## In4Sn3 (R-3m)
r2SCAN results
reflectance (450 nm): 88 %
reflectance (550 nm): 87 %
reflectance (633 nm): 86 %
reflectance (650 nm): 86 %

## scandium iridium antimonide (Sc<sub>2</sub>Ir<sub>5</sub>Sb) (Pbam)
r2SCAN results
reflectance (450 nm): 59 %
reflectance (550 nm): 59 %
reflectance (633 nm): 57 %
reflectance (650 nm): 56 %

## B19 IrW (Pmma)
r2SCAN results
reflectance (450 nm): 54 %
reflectance (550 nm): 51 %
reflectance (633 nm): 47 %
reflectance (650 nm): 47 %

## yttrium silver tin telluride (YAgSnTe<sub>3</sub>) (Cmcm)
r²SCAN+rVV10 shifted to the HSE06 gap results
refractive index at long wavelengths: 3.74
electronic permittivity: 14.0
refractive index at 589 nm: 5.24
birefringence at long wavelengths: 0.307
birefringence at 589 nm: 0.807
onset of direct absorption at 1 per μm: 1.63 eV

## magnesium gallium niobium nitride (Mg<sub>2</sub>GaNbN<sub>4</sub>) (Pmn2<sub>1</sub>)
r2SCAN results
nearest neighbours (Nb–N): 1.93 Å
nearest neighbours (Ga–N): 1.96 Å
nearest neighbours (Mg–N): 2.07 Å

## intermetallic TbPd2Ga (Pnma)
r2SCAN results
states at the Fermi level: 0.52 per eV per atom

## TlTiVO6 (P42nm)
r2SCAN results
electrons per atom (filled shells, Tl 6s): 0.7
band centre from the valence band top (filled shells, Tl 6s): -6.15 eV
electrons per atom (filled shells, Tl 6p): 0.6
band centre from the valence band top (filled shells, Tl 6p): -3.97 eV
electrons per atom (filled shells, Ti 3d): 1.9
band centre from the valence band top (filled shells, Ti 3d): -3.69 eV

## Ca<sub>2</sub>Pd<sub>4</sub>Bi<sub>3</sub> intermetallic (Cmce)
r2SCAN results
electrons per atom (filled shells, Pd 4d): 9.5
band centre from the Fermi level (filled shells, Pd 4d): -3.01 eV
electrons per atom (filled shells, Bi 6s): 1.8
band centre from the Fermi level (filled shells, Bi 6s): -11.29 eV
electrons per atom (filled shells, Bi 6p): 3.6
band centre from the Fermi level (filled shells, Bi 6p): -3.36 eV

## calcium silver tin selenide (CaAg<sub>2</sub>SnSe<sub>4</sub>) (I222)
HSE06 results
calculated band gap: 0.77 eV

## CaYPt2P2 (P-3m1)
r2SCAN results
wavelength (dip in reflectance): 410 nm
reflectance (dip in reflectance): 27 %

## copper molybdenum chloride (Cu<sub>5</sub>MoCl<sub>12</sub>) (C2/m)
r²SCAN+U+rVV10 results
nearest neighbours (Cu–Cl): 2.30 Å
nearest neighbours (Mo–Cl): 2.45 Å

## Zr<sub>2</sub>CoAg intermetallic (P4/mmm)
r2SCAN results
electrons per atom (filled shells, Zr 4d): 3.2
band centre from the Fermi level (filled shells, Zr 4d): -2.01 eV
electrons per atom (filled shells, Co 3d): 7.7
band centre from the Fermi level (filled shells, Co 3d): -2.56 eV
electrons per atom (filled shells, Ag 4d): 9.7
band centre from the Fermi level (filled shells, Ag 4d): -5.36 eV

## PaCsOBr<sub>4</sub> (C2/m)
r²SCAN+rVV10 results
field gradient Vzz (O): 1.22 ×10²¹ V/m²
field gradient's asymmetry (O): 0.23
quadrupole coupling size (O): 0.757 MHz
highest NQR line (O): 0.225 MHz

## Dy4Co3Ga16 (P4/mmm)
r2SCAN results
remark: 4f levels left out
calculated band gap: 0.00 eV

## strontium chromium oxide (Sr<sub>9</sub>Cr<sub>5</sub>O<sub>18</sub>) (Cmc2<sub>1</sub>)
r²SCAN+U results
electron mass (along c): 18 m_e
electron mass (along b): 19 m_e

## C<sub>8</sub>H<sub>18</sub>Si<sub>2</sub> (P2<sub>1</sub>/c)
r²SCAN+rVV10 shifted to the HSE06 gap results
onset of direct absorption at 1 per μm: 6.33 eV
calculated onset above band gap: 0.05 eV
onset of direct absorption at 10 per μm: 6.40 eV
direct absorption at 589 nm: 0.00 per μm
efficiency of an ideal solar cell 0.5 μm thick by direct absorption: 0.0 %